[r2SCAN+U+rVV10] MoN2Cl4 (I4/m, No. 87): mean atomic volume = 22 Å3/atom